* FeCoGa (space group P-3m1): DFT (r2SCAN) shear modulus G 48 GPa, elastic modulus 131 GPa
* Sc5Hf3N8 (space group R-3m): DFT (r2SCAN) shear modulus G 182 GPa, elastic modulus 435 GPa
* BaSrMgSi2O7 (space group P21): DFT (r2SCAN) shear modulus G 46 GPa, elastic modulus 117 GPa
* Sr2Nb5O9 (space group P4/mmm): DFT (r2SCAN) shear modulus G 109 GPa, elastic modulus 276 GPa
* Co2As2O5 (space group P-1): r2SCAN+U shear modulus G 28 GPa, elastic modulus 69 GPa
* Mg4TeS3 (space group Pm-3m): DFT (r2SCAN) shear modulus G 48 GPa, elastic modulus 116 GPa
* β-boron suboxide: DFT (r2SCAN) shear modulus G 222 GPa, elastic modulus 506 GPa [expt.: B6O (R-3m): shear modulus = 204 GPa (isotropic average), Young's modulus = 459 GPa (ceramic, 298 K, with <1% B2O3, extrapolated to zero porosity)]
* Fe7Co4Ga (space group P-1): DFT (r2SCAN) shear modulus G 98 GPa, elastic modulus 249 GPa
* MgOsO4 (space group Cmmm): DFT (r2SCAN) shear modulus G 86 GPa, elastic modulus 221 GPa
* La3Al2Ge2 (space group Immm), no spin: DFT (r2SCAN) shear modulus G 37.5 GPa, elastic modulus 93.7 GPa
* ScCoSi (space group Pnma): DFT (r2SCAN) shear modulus G 89 GPa, elastic modulus 217 GPa
* Ru2MoGa (space group Fm-3m): DFT (r2SCAN) shear modulus G 109 GPa, elastic modulus 286 GPa